Crystal & Case & Theory & Remark & Result \\
\hline
GaEt3 adsorbed on Ir(111), with a quarter layer of O in fcc hollows (2×2) & coverage 0.98 per nm², intact & vdW-DF2 & not checked against measurements; at best metastable, as a reacted form is lower in r2SCAN+rVV10 & E$_{ad}$ (negative values indicate attraction to the surface) -1.11 eV \\
MoO2Cl adsorbed on Si-terminated tetragonal MoSi2(112) precovered with 12.1 O per nm² & 1.24 nm² cell & optB88-vdW//rev-vdW-DF2 & the same calculation in rev-vdW-DF2 missed its lab check on clean surfaces; the surface itself rearranges; the layer rearranges into a higher form than its reference, and a lower one may exist; the layer has a lower arrangement that the search missed; may include a further rebuilding of the surface & adsorption energy, with more negative values meaning stronger binding -1.85 eV; adsorption energy relative to that on the clean surface (positive = destabilized) 2.90 eV \\
Mo(N(CH3)2)4 adsorbed on Mo(110) precovered with 11.4 H per nm² & 1.75 nm² cell & optB88-vdW//rev-vdW-DF2 & the same calculation in rev-vdW-DF2 missed its lab check on clean surfaces & adsorption energy, with more negative values meaning stronger binding -2.95 eV \\
NH$_{2}$ on bare hex-La$_{2}$O$_{3}$(0001) & adsorbed as the whole molecule, 0.83 per square nanometre & r2SCAN+rVV10 & not checked against measurements & E$_{ad}$ (negative values indicate attraction to the surface) -0.67 eV \\
BHCl$_{2}$ adsorbed on the Co (0001) facet & - & rev-vdW-DF2 & this method missed its lab check & adsorption energy, with more negative values meaning stronger binding -1.66 eV; energy of formation from HCl(g), BH$_{3}$(g) and H$_{2}$(g) -3.45 eV \\
HfCp2Me2 adsorbed on amorphous HfO2 with 6.7 OH per nm² & adsorbed as the whole molecule, 0.84 per square nanometre & RPBE-D3//r2SCAN+rVV10 & not checked against measurements; one small patch, and a learned potential made the glass & E$_{ad}$ (negative values indicate attraction to the surface) -1.25 eV \\
SiBr$_{4}$ on the bare (101) surface of anatase TiO$_{2}$ & adsorbed as the whole molecule, 0.86 per square nanometre & RPBE-D3//r2SCAN+rVV10 & not checked against measurements; at best metastable, as a reacted form is lower in r2SCAN+rVV10 & E$_{ad}$ (negative values indicate attraction to the surface) -0.63 eV \\
EtSH adsorbed on α-cristobalite SiO2(101) with 4.9 Si-CH3 per nm² & adsorbed as the whole molecule, 0.61 per square nanometre & r2SCAN+rVV10 & not checked against measurements & E$_{ad}$ (negative values indicate attraction to the surface) -0.33 eV \\